Calculated properties

crystal	space group	system	theory	remark	gallium-69 hyperfine parameter along the principal axis of weakest coupling [MHz]	middle principal value of A(⁶⁹Ga) by magnitude [MHz]	principal value of A(⁶⁹Ga) with the greatest magnitude [MHz]
InGaZnO4	P2/m	Tc on Ga's site, Ga and Zn ordered in rows, charge +3, spin 1/2, about Cs symmetry, nucleus: Ga with 5 O at 1.84 to 2.09 Å, 3.44 Å from the atom with the most spin, mean of 2 alike	HSE06 hybrid DFT	the isotropic part lacks core polarization	5.43	5.47	7.16